First-principles data

amorphous InGaZnO4 (cooled at 3 K/ps), O atom (neighbours Ga at 1.89 Å (which has 3 O), In at 2.15 Å (6 O), Zn at 2.16 Å (5 O), In at 2.30 Å (6 O); 3.28 Å from the defect) at an O vacancy (charge +1; the missing O was bonded to 1 Ga and 2 Zn; nearest metals Ga at 1.8 Å, Zn at 2.1 Å, Zn at 2.1 Å, Zn at 3.2 Å and Zn at 3.5 Å) by DFT (r2SCAN) (remark: a learned potential made the glass; this form is never the stable one in HSE06) → s-orbital spin population in the atom's PAW sphere 0.004 electrons, α minus β p-electron population in the atom's PAW sphere 0.046 electrons